Calculated properties

At the r2SCAN level, CuNbMoO6 (P21) shows a mass density of 5.56 g/cm^3, a ΔE vs. competing phases of 23 meV atom⁻¹ and an E_coh of 5.78 eV atom⁻¹.